According to r2SCAN, Pd substituted at the Ti position in non-crystalline TiSi (arithmetic mean over sites) (remark: not checked against measurements; a learned potential made the glass; other atoms move most in some hops; sites were chosen for an easy hop of the host's atom) has a hopping barrier to a neighbouring vacant Ti site of 0.33 eV.